formula, case, functional, result
reactant complex of the gas-phase abstraction Pt(CH3)2(cod) + Br → Pt(CH2)(CH3)(cod) + HBr, "doublet; cod: 1,5-cyclooctadiene", ωB97X-D3(BJ), r(C–H) of the scissile bond 1.10 Å; bond order (Mayer) of the C–H bond broken on going from reactants to products 0.94; Br–H distance (bond formed in the reaction) 3.02 Å; Mayer bond order of the new Br–H bond made by the reaction 0.00
"O + Zn(C2H5)2 → OH + Zn(C2H4)(C2H5) (abstraction, gas phase)", -, ωB97X-D3(BJ), internuclear separation of the reacting C–H bond in the first reactant 1.10 Å; first-reactant Mayer bond order for the C–H bond that undergoes reaction 0.98; q_Hirshfeld(Zn) in the first reactant 0.48 e; q_Hirshfeld(C) at the reaction site in the first reactant -0.14 e
the reactant complex of the gas-phase abstraction Al(CH3CH(CH3)O)(CH3)2 + F → Al(CH3CH(CH3)O)(CH2)(CH3) + HF, doublet, ωB97X-D3(BJ), r(C–H) of the scissile bond 1.09 Å; bond order (Mayer) of the C–H bond broken on going from reactants to products 0.94; F–H distance (bond formed in the reaction) 2.93 Å; Mayer bond order of the new F–H bond made by the reaction 0.00
reactant adduct of the vapor-phase abstraction step Ta(CH3O)5 + F → Ta(CH3O)4(HCHO) + HF, doublet, ωB97X-D3(BJ), r(C–H) of the scissile bond 1.10 Å; bond order (Mayer) of the C–H bond broken on going from reactants to products 0.95; F–H distance (bond formed in the reaction) 2.30 Å; Mayer bond order of the new F–H bond made by the reaction 0.00
reactant adduct of the vapor-phase abstraction step Si(OCH3)4 + Br → Si(OCH2)(OCH3)3 + HBr, doublet, ωB97X-D3(BJ), r(C–H) of the scissile bond 1.10 Å; bond order (Mayer) of the C–H bond broken on going from reactants to products 0.97; Br–H distance (bond formed in the reaction) 3.15 Å; Mayer bond order of the new Br–H bond made by the reaction 0.00
transition state of the gas-phase abstraction Rh(Me-amd)(CO)2 + O → Rh(CH3NC(CH2)NCH3)(CO)2 + OH, "triplet path; Me-amd: N,N'-dimethylacetamidinate", ωB97X-D3(BJ), d(C–H) of the breaking bond 1.36 Å; Mayer bond order of the breaking C–H bond 0.50; interatomic distance R(O-H) of the incipient bond 1.19 Å; Mayer bond order between the bond-forming O and H atoms 0.49
the transition state of the gas-phase abstraction Cu(P(CH3)3)Cp + H → Cu(P(CH2)(CH3)2)Cp + H2, doublet path, ωB97X-D3(BJ), d(C–H) of the breaking bond 1.37 Å; Mayer bond order of the breaking C–H bond 0.46; H···H distance (forming bond) 0.95 Å; MBO of the forming H–H bond 0.52
the transition state of the gas-phase abstraction W(CH3)6 + CH3 → W(CH2)(CH3)5 + CH4, doublet path, ωB97X-D3(BJ), d(C–H) of the breaking bond 1.28 Å; Mayer bond order of the breaking C–H bond 0.56; interatomic distance R(C-H) of the incipient bond 1.43 Å; Mayer bond order between the bond-forming C and H atoms 0.47
gas-phase oxidative addition Ru(cymene) + CH4 → RuH(cymene)(CH3), cymene: p-cymene, ωB97X-D3(BJ), "reacting C-H bond distance in reactant 2 1.10 Å; C-H Mayer BO (reacting bond, reactant 2) 1.00; C Hirshfeld charge (reactant 2) -0.17 e"